Simulation summary

W<sub>2</sub>Co<sub>3</sub>Ge (P6<sub>3</sub>/mmc, No. 194), (11-22) face, spin polarization neglected
functional: GGA-PBEsol
surface energy γ: 2.9 J m⁻²

Na<sub>2</sub>BiSbO<sub>6</sub> (P2<sub>1</sub>/c, No. 14), (0 0 1) face
functional: r²SCAN
remark: may be polar
surface energy γ: 1.2 J m⁻²

NiSc<sub>7</sub>I<sub>12</sub> (R-3, No. 148), (11-20) face
functional: r²SCAN+rVV10
surface energy γ: 0.2 J m⁻²

TaNiPt (I4mm, No. 107), (1 1 2) face, spin polarization neglected
functional: r²SCAN
surface energy γ: 2.4 J m⁻²